Simulation summary

a-In-Ga-O (cation ratio In:Ga = 1:5), Ga atom (neighbours O at 1.85, 1.85, 1.87 and 1.87 Å; nearest metal Ga at 3.07 Å; 2.13 Å from the defect) at an O vacancy (charge +2; the missing O was bonded to 3 Ga; nearest metals Ga at 1.6 Å, Ga at 2.0 Å, Ga at 2.1 Å, In at 2.9 Å and Ga at 3.6 Å) by DFT-r2SCAN (remark: not checked against measurements; a learned potential made the glass; without the cell's charged background, about 0.2 eV higher per unit of positive charge; with the core hole its sign may differ) => initial-state ΔBE(Ga 1s) vs. the Ga mean in the defect-free film 0.93 eV, initial-state chemical shift of the Ga 1s XPS binding energy from the same atom's defect-free value 0.96 eV
amorphous In-Ga-Zn-O (In:Ga:Zn = 2:1:2), Ga atom (bonded to 4 O; 3.56 Å from the defect) at an O vacancy holding one H (charge +1; as H on metal; the missing O was bonded to 1 In, 1 Ga and 1 Zn; nearest metals Ga at 1.9 Å, Zn at 2.2 Å, Zn at 2.7 Å, In at 3.0 Å and Ga at 3.7 Å) by DFT-r2SCAN (remark: not checked against measurements; a learned potential made the glass; without the cell's charged background, about 0.2 eV higher per unit of positive charge; with the core hole its sign may differ) => initial-state ΔBE(Ga 1s) vs. the Ga mean in the defect-free film 0.10 eV, initial-state chemical shift of the Ga 1s XPS binding energy from the same atom's defect-free value 0.01 eV
Ga₂O₃ in the amorphous phase, Ga atom (bonded to 3 O and 1 H; to 4 O without the defect; 1.71 Å from the defect) at an O vacancy holding one H (charge +1; as H on metal; the missing O was bonded to 3 Ga; nearest metals Ga at 1.9 Å, Ga at 1.9 Å, Ga at 2.2 Å, Ga at 3.2 Å and Ga at 3.4 Å) by DFT-r2SCAN (remark: not checked against measurements; a learned potential made the glass; without the cell's charged background, about 0.2 eV higher per unit of positive charge; with the core hole its sign may differ) => initial-state ΔBE(Ga 1s) vs. the Ga mean in the defect-free film 0.56 eV, initial-state chemical shift of the Ga 1s XPS binding energy from the same atom's defect-free value 0.71 eV
a-Ga-Zn-O (cation ratio Ga:Zn = 1:2), Ga atom (bonded to 4 O; 3.89 Å from the defect) at interstitial H (charge +1; as a hydroxyl; nearest metals Ga at 2.3 Å, Zn at 2.4 Å, Ga at 2.4 Å, Ga at 2.6 Å and Zn at 2.7 Å) by DFT-r2SCAN (remark: not checked against measurements; a learned potential made the glass; without the cell's charged background, about 0.2 eV higher per unit of positive charge; with the core hole its sign may differ) => initial-state ΔBE(Ga 1s) vs. the Ga mean in the defect-free film 0.15 eV, initial-state chemical shift of the Ga 1s XPS binding energy from the same atom's defect-free value 0.04 eV
amorphous In-Ga oxide (In:Ga = 1:2), Ga atom (bonded to 4 O; 3.88 Å from the defect) (the higher in shift of 2 such) at an O vacancy holding two H (charge +2; as one H on metal and a hydroxyl; the missing O was bonded to 3 Ga; nearest metals Ga at 2.0 Å, Ga at 2.1 Å, Ga at 2.3 Å, Ga at 2.8 Å and Ga at 3.1 Å) by DFT-r2SCAN (remark: not checked against measurements; a learned potential made the glass; without the cell's charged background, about 0.2 eV higher per unit of positive charge; with the core hole its sign may differ) => initial-state ΔBE(Ga 1s) vs. the Ga mean in the defect-free film 0.33 eV, initial-state chemical shift of the Ga 1s XPS binding energy from the same atom's defect-free value 0.02 eV
a-Ga-Zn-O (cation ratio Ga:Zn = 5:1), Ga atom (bonded to 4 O; 3.01 Å from the defect) at an O vacancy (charge +2; the missing O was bonded to 3 Ga; nearest metals Ga at 1.5 Å, Ga at 2.0 Å, Ga at 2.8 Å, Ga at 3.0 Å and Ga at 3.4 Å) by DFT-r2SCAN (remark: not checked against measurements; a learned potential made the glass; without the cell's charged background, about 0.2 eV higher per unit of positive charge; with the core hole its sign may differ) => initial-state ΔBE(Ga 1s) vs. the Ga mean in the defect-free film -0.26 eV, initial-state chemical shift of the Ga 1s XPS binding energy from the same atom's defect-free value -0.27 eV
amorphous In-Ga-Zn oxide (In:Ga:Zn = 1:4:1), Ga atom (bonded to 5 O; 2.83 Å from the defect) at interstitial H (charge +1; as a hydroxyl; nearest metals Zn at 2.5 Å, Ga at 2.6 Å, In at 2.6 Å, Ga at 2.8 Å and Ga at 2.8 Å) by DFT-r2SCAN (remark: not checked against measurements; a learned potential made the glass; includes a lasting rearrangement of the glass; without the cell's charged background, about 0.2 eV higher per unit of positive charge; with the core hole its sign may differ) => initial-state ΔBE(Ga 1s) vs. the Ga mean in the defect-free film -0.32 eV, initial-state chemical shift of the Ga 1s XPS binding energy from the same atom's defect-free value -0.19 eV
amorphous In-Ga-Zn-O (In:Ga:Zn = 1:2:1), Ga atom (bonded to 4 O; to 5 O without the defect; 2.31 Å from the defect) at an O vacancy with one H 2.4 Å away (charge -1; as H on metal; the missing O was bonded to 3 Ga; the metals nearest to the vacant site are Ga at 1.4 Å, Zn at 2.0 Å, Ga at 2.3 Å, Zn at 3.0 Å and Ga at 3.2 Å) by DFT-r2SCAN (remark: not checked against measurements; a learned potential made the glass; metals trap two of the electrons, and in HSE06 such forms are almost never as stable as charge +1; without the cell's charged background, about 0.2 eV higher per unit of positive charge; with the core hole its sign may differ) => initial-state ΔBE(Ga 1s) vs. the Ga mean in the defect-free film 0.10 eV, initial-state chemical shift of the Ga 1s XPS binding energy from the same atom's defect-free value 0.20 eV
a-Ga-Zn-O (cation ratio Ga:Zn = 2:1), Ga atom (bonded to 4 O; 2.91 Å from the defect) at interstitial H (charge -1; as H on metal; nearest metals Zn at 1.6 Å, Ga at 1.8 Å, Ga at 2.9 Å, Zn at 3.1 Å and Zn at 3.2 Å) by DFT-r2SCAN (remark: not checked against measurements; a learned potential made the glass; usually not the lowest form at this charge; without the cell's charged background, about 0.2 eV higher per unit of positive charge; with the core hole its sign may differ) => initial-state ΔBE(Ga 1s) vs. the Ga mean in the defect-free film -0.10 eV, initial-state chemical shift of the Ga 1s XPS binding energy from the same atom's defect-free value -0.01 eV
amorphous In-Ga-Zn-O (In:Ga:Zn = 1:3:6), Ga atom (bonded to 5 O; 3.70 Å from the defect) at an O vacancy (charge 0; the missing O was bonded to 3 In and 1 Zn; nearest metals In at 2.0 Å, Zn at 2.4 Å, In at 2.5 Å, In at 2.5 Å and In at 3.0 Å) by DFT-r2SCAN (remark: not checked against measurements; a learned potential made the glass; it may ionize in a larger cell; with the core hole its sign may differ) => initial-state ΔBE(Ga 1s) vs. the Ga mean in the defect-free film 0.00 eV, initial-state chemical shift of the Ga 1s XPS binding energy from the same atom's defect-free value 0.14 eV
amorphous In-Ga-Zn-O (In:Ga:Zn = 1:3:2), Ga atom (neighbours O at 1.80, 1.81, 1.85 and 1.91 Å; nearest metal Ga at 2.85 Å; 2.44 Å from the defect) at interstitial H (charge +1; as a hydroxyl; nearest metals Ga at 2.4 Å, Ga at 2.5 Å, Ga at 2.5 Å, Zn at 2.6 Å and In at 3.1 Å) by DFT-r2SCAN (remark: not checked against measurements; a learned potential made the glass; without the cell's charged background, about 0.2 eV higher per unit of positive charge; with the core hole its sign may differ) => initial-state ΔBE(Ga 1s) vs. the Ga mean in the defect-free film 0.30 eV, initial-state chemical shift of the Ga 1s XPS binding energy from the same atom's defect-free value 0.59 eV
amorphous In-Ga-Zn oxide (In:Ga:Zn = 2:3:1), Ga atom (bonded to 4 O; 2.56 Å from the defect) at an O vacancy holding two H (charge 0; as two H on metals; the missing O was bonded to 2 In and 2 Ga; nearest metals Ga at 2.2 Å, In at 2.3 Å, In at 2.4 Å, Ga at 2.5 Å and In at 3.4 Å) by DFT-r2SCAN (remark: not checked against measurements; a learned potential made the glass; with the core hole its sign may differ) => initial-state ΔBE(Ga 1s) vs. the Ga mean in the defect-free film 0.26 eV, initial-state chemical shift of the Ga 1s XPS binding energy from the same atom's defect-free value -0.05 eV
a-In-Ga-O (cation ratio In:Ga = 2:1), Ga atom (bonded to 4 O; 3.61 Å from the defect) (the higher in shift of 2 such) at an O vacancy holding two H (charge +2; as one H on metal and a hydroxyl; the missing O was bonded to 4 In; nearest metals In at 2.1 Å, In at 2.2 Å, In at 2.5 Å, In at 2.6 Å and Ga at 3.6 Å) by DFT-r2SCAN (remark: not checked against measurements; a learned potential made the glass; without the cell's charged background, about 0.2 eV higher per unit of positive charge; with the core hole its sign may differ) => initial-state ΔBE(Ga 1s) vs. the Ga mean in the defect-free film 0.33 eV, initial-state chemical shift of the Ga 1s XPS binding energy from the same atom's defect-free value 0.12 eV
amorphous In-Ga-Zn-O (In:Ga:Zn = 2:1:3), Ga atom (bonded to 4 O; 2.93 Å from the defect) at an O vacancy holding one H (charge +1; as H on metal; the missing O was bonded to 1 Ga and 3 Zn; nearest metals Zn at 1.8 Å, Zn at 2.0 Å, Zn at 2.3 Å, Ga at 2.9 Å and Zn at 3.4 Å) by DFT-r2SCAN (remark: not checked against measurements; a learned potential made the glass; without the cell's charged background, about 0.2 eV higher per unit of positive charge; with the core hole its sign may differ) => initial-state ΔBE(Ga 1s) vs. the Ga mean in the defect-free film -0.02 eV, initial-state chemical shift of the Ga 1s XPS binding energy from the same atom's defect-free value 0.17 eV
amorphous Ga-Zn oxide (Ga:Zn = 1:1), Ga atom (bonded to 4 O; 3.09 Å from the defect) at an O vacancy (charge 0; the missing O was bonded to 1 Ga and 2 Zn; nearest metals Zn at 1.4 Å, Ga at 1.7 Å, Zn at 1.9 Å, Ga at 3.1 Å and Ga at 3.4 Å) by DFT-r2SCAN (remark: not checked against measurements; a learned potential made the glass; with the core hole its sign may differ) => initial-state ΔBE(Ga 1s) vs. the Ga mean in the defect-free film 0.09 eV, initial-state chemical shift of the Ga 1s XPS binding energy from the same atom's defect-free value -0.35 eV
amorphous In-Ga-Zn oxide (In:Ga:Zn = 1:1:2), Ga atom (with a share of the trapped electrons; neighbours O at 1.85, 2.00 and 2.00 Å; nearest metal In at 2.67 Å; 3.93 Å from the defect) at interstitial H (charge -1; as a hydroxyl; nearest metals Zn at 2.5 Å, Zn at 2.6 Å, Zn at 2.6 Å, Zn at 2.6 Å and In at 2.7 Å) by DFT-r2SCAN (remark: not checked against measurements; a learned potential made the glass; it may ionize in a larger cell; metals trap two of the electrons, and in HSE06 such forms are almost never as stable as charge +1; includes a lasting rearrangement of the glass; without the cell's charged background, about 0.2 eV higher per unit of positive charge; with the core hole its sign may differ) => initial-state ΔBE(Ga 1s) vs. the Ga mean in the defect-free film 0.20 eV, initial-state chemical shift of the Ga 1s XPS binding energy from the same atom's defect-free value 0.21 eV
amorphous In-Ga oxide (In:Ga = 1:1), Ga atom (bonded to 5 O; to 4 O without the defect; 3.93 Å from the defect) at an O vacancy holding one H (charge -1; as H on metal; the missing O was bonded to 1 In and 2 Ga; nearest metals Ga at 2.0 Å, Ga at 2.2 Å, In at 2.3 Å, In at 2.8 Å and In at 3.5 Å) by DFT-r2SCAN (remark: not checked against measurements; a learned potential made the glass; metals trap two of the electrons, and in HSE06 such forms are almost never as stable as charge +1; includes a lasting rearrangement of the glass; without the cell's charged background, about 0.2 eV higher per unit of positive charge; with the core hole its sign may differ) => initial-state ΔBE(Ga 1s) vs. the Ga mean in the defect-free film 0.35 eV, initial-state chemical shift of the Ga 1s XPS binding energy from the same atom's defect-free value 0.22 eV
amorphous In-Ga-Zn-O (In:Ga:Zn = 3:2:1), Ga atom (bonded to 6 O; to 5 O without the defect; 3.58 Å from the defect) at an O vacancy with one H 6.8 Å away (charge +1; as H on metal; the missing O was bonded to 2 In, 1 Ga and 1 Zn; the metals nearest to the vacant site are Zn at 1.9 Å, In at 1.9 Å, Ga at 2.3 Å, In at 2.5 Å and In at 3.4 Å) by DFT-r2SCAN (remark: not checked against measurements; a learned potential made the glass; includes a lasting rearrangement of the glass; without the cell's charged background, about 0.2 eV higher per unit of positive charge; with the core hole its sign may differ) => initial-state ΔBE(Ga 1s) vs. the Ga mean in the defect-free film -0.51 eV, initial-state chemical shift of the Ga 1s XPS binding energy from the same atom's defect-free value -0.40 eV
a-Ga-Zn-O (cation ratio Ga:Zn = 1:5), Ga atom (bonded to 4 O; 2.79 Å from the defect) at an O vacancy holding two H (charge 0; as two H on metals; the missing O was bonded to 2 Ga and 1 Zn; nearest metals Ga at 1.8 Å, Zn at 2.0 Å, Ga at 2.8 Å, Zn at 3.2 Å and Zn at 3.3 Å) by DFT-r2SCAN (remark: not checked against measurements; a learned potential made the glass; includes a lasting rearrangement of the glass; with the core hole its sign may differ) => initial-state ΔBE(Ga 1s) vs. the Ga mean in the defect-free film 0.25 eV, initial-state chemical shift of the Ga 1s XPS binding energy from the same atom's defect-free value 0.23 eV
amorphous In-Ga-Zn oxide (In:Ga:Zn = 5:1:3), Ga atom (neighbours O at 1.82, 1.85, 1.85 and 2.00 Å; nearest metal Zn at 2.83 Å; 1.77 Å from the defect) at an O vacancy (charge +2; the missing O was bonded to 1 In, 1 Ga and 1 Zn; nearest metals Ga at 1.8 Å, Zn at 2.1 Å, In at 2.4 Å, Zn at 3.3 Å and In at 3.4 Å) by DFT-r2SCAN (remark: not checked against measurements; a learned potential made the glass; without the cell's charged background, about 0.2 eV higher per unit of positive charge; with the core hole its sign may differ) => initial-state ΔBE(Ga 1s) vs. the Ga mean in the defect-free film 0.42 eV, initial-state chemical shift of the Ga 1s XPS binding energy from the same atom's defect-free value 0.84 eV